Q: What does r2SCAN+rVV10 give for polar orthorhombic (Pca21) ZrO2 with Ge on 6.25% of the cation sites ((001) film at 0% biaxial strain, one quasi-random Zr30Ge2O64 cell)?
A: The effective coordination number of Ge is 5.5, the mean bond length of Ge is 1.917 Å, the effective coordination number of Zr is 6.5, the mean bond length of Zr is 2.135 Å, the effective coordination number of O is 3.2 and the mean bond length of O is 2.115 Å.

Q: What does r2SCAN+rVV10 give for Ge-doped antipolar orthorhombic Pbca Hf0.5Zr0.5O2 with 6.25% of the cation sites occupied by Ge (on a (001) polar-phase template at +2% epitaxial strain, in its own energetically favored orientation, one Hf15Zr15Ge2O64 quasirandom configuration)?
A: The effective coordination number of Ge is 5.1, the mean bond length of Ge is 1.922 Å, the effective coordination number of Hf is 6.8, the mean bond length of Hf is 2.149 Å, the effective coordination number of Zr is 6.7 and the mean bond length of Zr is 2.160 Å.